First-principles data

1. stannite CuZn$_{2}$InS$_{4}$ (I$\bar{4}$2m), +2.4% uniaxial strain along [110]: GGA-PBEsol E$_{strain}$ 2.910 meV atom⁻¹, uniaxial stress σ (positive in tension) 1.952 GPa
2. YAl3O6 (R3), +2.25% uniaxial strain along [0001]: PET-OMAD-S (machine-learned potential) E$_{strain}$ 4.322 meV atom⁻¹, uniaxial stress σ (positive in tension) 6.316 GPa
3. YSc$_{2}$InN$_{4}$ (I$\bar{4}$m2), -2.4% biaxial strain in the (001) plane: MACE-MPA-0 (machine-learned potential) E$_{strain}$ 17.63 meV atom⁻¹, mean in-plane normal stress in the tension-positive convention -9.625 GPa
4. ordered Mg$_{0.4}$Cd$_{0.6}$S (R3m), +1.5% biaxial strain in the (0001) plane: PET-OMAD-S (machine-learned potential) E$_{strain}$ 3.239 meV atom⁻¹, mean in-plane normal stress in the tension-positive convention 1.411 GPa
5. ordered AlP$_{0.5}$As$_{0.5}$ (P$\bar{4}$m2), -1.2% uniaxial strain along [001]: optPBE-vdW E$_{strain}$ 0.802 meV atom⁻¹, uniaxial stress σ (positive in tension) -0.930 GPa
6. MgNaAgSnS$_{4}$ (I$\bar{4}$), +0.8% uniaxial strain along [001]: GGA-PBEsol E$_{strain}$ 0.096 meV atom⁻¹, uniaxial stress σ (positive in tension) 0.161 GPa
7. TaNbAs4 (Cm), -3% uniaxial strain along [001]: GGA-PBEsol E$_{strain}$ 12.79 meV atom⁻¹, uniaxial stress σ (positive in tension) -7.286 GPa
8. AcRhH$_{6}$ (R$\bar{3}$m), -1% biaxial strain in the (0001) plane: GGA-PBEsol E$_{strain}$ 0.891 meV atom⁻¹, mean in-plane normal stress in the tension-positive convention -1.498 GPa
9. ZnTe (F-43m), +3% shear strain between [001] and [110]: r²SCAN+D3(BJ)-ATM E$_{strain}$ 2.713 meV atom⁻¹, shear stress component 1.028 GPa
10. FeNi$_{4}$ (Immm), +3% biaxial strain in the (100) plane: PET-OMat-S (machine-learned potential) E$_{strain}$ 22.40 meV atom⁻¹, mean in-plane normal stress in the tension-positive convention 10.46 GPa
11. ordered Ga$_{0.8}$Al$_{0.2}$Sb (Imm2), +6.75% shear strain between [001] and [010]: r²SCAN E$_{strain}$ 17.67 meV atom⁻¹, shear stress component 2.886 GPa
12. Rb$_{2}$SeCl$_{4}$IBr (I4mm), +2.4% biaxial strain in the (110) plane, other dimensions held: SCAN+rVV10 E$_{strain}$ 3.254 meV atom⁻¹, mean in-plane normal stress in the tension-positive convention 0.849 GPa
13. magnesium boronitride (P4/mmm), -2% biaxial strain in the (001) plane: LDA E$_{strain}$ 9.059 meV atom⁻¹, mean in-plane normal stress in the tension-positive convention -6.814 GPa
14. BaPb3S4 (Cmmm), -1.6% uniaxial strain along [010]: r²SCAN E$_{strain}$ 2.964 meV atom⁻¹, uniaxial stress σ (positive in tension) -2.168 GPa
15. ordered ZnS$_{0.25}$Se$_{0.75}$ (Cm), -1% biaxial strain in the (001) plane: r²SCAN E$_{strain}$ 1.450 meV atom⁻¹, mean in-plane normal stress in the tension-positive convention -1.070 GPa
16. NaGeO$_{6}$I (P312), -3% biaxial strain in the (0001) plane: LDA E$_{strain}$ 22.36 meV atom⁻¹, mean in-plane normal stress in the tension-positive convention -9.919 GPa
17. Cs4Sn3PbSb4 (P3m1), -1.6% biaxial strain in the (10-10) plane: r²SCAN E$_{strain}$ 2.420 meV atom⁻¹, mean in-plane normal stress in the tension-positive convention -0.576 GPa
18. BaFeO$_{3}$ (Pm$\bar{3}$m), -2.25% biaxial strain in the (001) plane, other dimensions held: PET-OMat-S (machine-learned potential) E$_{strain}$ 12.42 meV atom⁻¹, mean in-plane normal stress in the tension-positive convention -7.108 GPa
19. B1 lead(II) telluride, +2.25% uniaxial strain along [110], other dimensions held: r²SCAN+SOC E$_{strain}$ 3.813 meV atom⁻¹, uniaxial stress σ (positive in tension) 1.525 GPa
20. ordered In$_{0.5}$Al$_{0.5}$N (R$\bar{3}$m), +1.6% biaxial strain in the (11-20) plane: LDA E$_{strain}$ 7.893 meV atom⁻¹, mean in-plane normal stress in the tension-positive convention 7.436 GPa
21. KAgO2 (C2/c), +1.5% biaxial strain in the (001) plane, other dimensions held: r²SCAN E$_{strain}$ 1.605 meV atom⁻¹, mean in-plane normal stress in the tension-positive convention 0.836 GPa
22. AlBN$_{2}$ (Cm), +1% biaxial strain in the (010) plane, other dimensions held: SCAN+rVV10 E$_{strain}$ 2.586 meV atom⁻¹, mean in-plane normal stress in the tension-positive convention 5.352 GPa
23. tetragonal YOF (P4/nmm), +3% shear strain between [110] and [001]: GGA-PBEsol E$_{strain}$ 1.273 meV atom⁻¹, shear stress component 1.035 GPa
24. bct elemental silicon (I4/mmm), -0.75% uniaxial strain along [001]: r²SCAN E$_{strain}$ 0.691 meV atom⁻¹, uniaxial stress σ (positive in tension) -1.393 GPa